Computed values

DFT-r2SCAN gives ZrHg2In in P4/mmm, no. 123 a states at Fermi level with spin-orbit coupling of 0.35 per eV per atom. DFT-r2SCAN gives ScIr2Al in P4/mmm, no. 123 a formation energy of -1.07 eV per atom. DFT-r2SCAN predicts that UCo3B2 in P6/mmm, no. 191 has an absorption of a small sphere in water (400 to 700 nm) of 11 μm²/μm³ and an absorption of a small sphere in water (700 to 1350 nm) of 3.3 μm²/μm³. DFT-r2SCAN gives TaO(AsO4) in P4/n, no. 85 a mean Bader basin volume (Ta) of 9.1 Å³, a mean Bader basin volume (As) of 7.2 Å³ and a mean Bader basin volume (O) of 14.1 Å³. DFT-r2SCAN predicts that ordered Sr0.5Ca0.5Zn2 in Imm2, no. 44 has a permittivity at 633 nm (ε1) of -7.7 and a permittivity at 633 nm (ε2) of 22. DFT-r2SCAN predicts that Zr2CuAs in P21/m, no. 11 (remark: metallic, and in good metals electrons carry most of the heat) has a bulk over shear modulus of 1.75, a longitudinal sound speed of 5.83 km/s, a transverse sound speed of 3.32 km/s, a mean sound speed of 3.69 km/s, a Debye temperature of 419 K and a minimum lattice thermal conductivity of 1.0 W/(m K). r2SCAN+rVV10 gives C6H9F6NdO9 in P-1, no. 2 an elastic constant (C45) of 2.1 GPa, an elastic constant (C46) of -5.0 GPa and an elastic constant (C56) of -0.2 GPa. r2SCAN+U shifted to the HSE06 gap gives PdCrSbO6 in P42nm, no. 102 a refractive index at 589 nm (across c) of 2.61 and a refractive index at 589 nm (along c) of 2.80. DFT-r2SCAN gives ZrPt3Zn2 in P-3m1, no. 164 a unscreened plasma energy of free electrons of 4.90 eV, a least unscreened plasma energy over polarisations of 3.36 eV, a lowest plasmon of 13.30 eV, a plasmonic quality −ε1/ε2 at 633 nm of 0.33, a sunlight absorbed by an opaque piece of 36 % and a daylight through a 10 nm film of 31 %. r2SCAN+rVV10 shifted to the HSE06 gap predicts that SrAsS3 in P21/c, no. 14 has a refractive index at 589 nm (along b) of 2.44, a refractive index at 589 nm (at 18° from a) of 2.46 and a refractive index at 589 nm (at 53° from c) of 2.50. r2SCAN+rVV10 gives MoBi2S in C2/m a resistivity times mean free path along worst axis of 202 ×10⁻¹⁶ Ω m². DFT-r2SCAN gives monazite europium(III) phosphate an electron density of states mass of 14 m_e, an effective density of conduction states at 300 K of 1.4e+21 per cm³, a distance to the next conduction band of its spin of 0.00 eV, a distance to the conduction bottom of the other spin of 3.98 eV, a hole mass of 6.3 m_e and a hole density of states mass of 5.7 m_e.